Computed values

According to PBEsol on HSE06 geometries, H in an interstitial position complexed with H in an interstitial position (Hᵢ–Hᵢ) in monoclinic hafnium(IV) oxide (charge +1, spin 1/2, about C1 symmetry, nucleus: Hf with 7 O at 2.06 to 2.25 Å, 3.2 Å from the atom with the most spin) (remark: hardly checked against measurements for such a metal; this charge is never the stable one; the orbital term is left out, and may be large; the isotropic part lacks core polarization) has a ¹⁷⁷Hf Fermi contact hyperfine interaction of -10.2 MHz and a ¹⁷⁷Hf anisotropic hyperfine parameter b (A∥ = a + 2b) of 4.97 MHz.
According to DD-PBE0 on HSE06 geometries, a Cu atom occupying a Hf lattice site (CuHf) in ordered Hf₀.₅Zr₀.₅O₂ (space group No. 7) (polar orthorhombic phase, Hf and Zr in alternate (001) planes, charge +1, spin 2, about C1 symmetry, nucleus: Hf with 7 O at 2.09 to 2.21 Å, 3.82 Å from the atom with the most spin) (remark: hardly checked against measurements for such a metal; this charge is never the stable one; a lower, rearranged state exists; the isotropic part lacks core polarization) has a ¹⁷⁷Hf Fermi contact hyperfine interaction of -4.91 MHz and a ¹⁷⁷Hf anisotropic hyperfine parameter b (A∥ = a + 2b) of 0.10 MHz.